We ran HSE06 hybrid DFT on CsGaTe2 in I4/mcm and found that its theoretical smallest direct band-gap energy Eg,dir is 2.19 eV.
When Hg3ZrTe2Br6 in P21/c, no. 14 (gap: HSE06, wavelength: 589, thickness: 500) is calculated with r2SCAN+rVV10 with independent particles and HSE06's gap, the α at λ = 589 nm is 0.00 per μm.
We ran r2SCAN+rVV10 on Ti3AuO in Pm-3m, no. 221 and found that its theoretical bandgap energy is 0.0 eV.
We ran r2SCAN+D4 on AuSbTe in P3m1 and found that its density ρ is 9.76 g/cm^3, its signed distance to the hull of all other phases (positive above) is 42 meV atom⁻¹ and its electronic density of states at the Fermi level N(EF) is 0.38 per eV per atom.
We ran r2SCAN meta-GGA on Li2MgPb in Fm-3m, no. 225 and found that its electron-phonon resistivity at 300 K is 19 μΩ·cm.
When CaAl2Ge2 in P-3m1, no. 164 is calculated with DFT (PBEsol), the electron-phonon resistivity at 300 K is 54 μΩ·cm.
We ran HSE06+D3 on MgSnSb2Br4 in P3m1, no. 156 and found that its theoretical bandgap energy is 1.5 eV.
When Te2O3F2 in Pmn21, no. 31 is calculated with r2SCAN+D4, the lowest zone-center optical phonon frequency is 18 cm^-1, the maximum phonon frequency ω_max at Γ (with NAC) is 818 cm^-1 and the minimum eigenvalue of the static dielectric tensor is 7.37.